Simulation summary

HSE06 predicts that Sc3Bi2AgSe8 in R3m has a ΔEf of -1.2 eV per atom.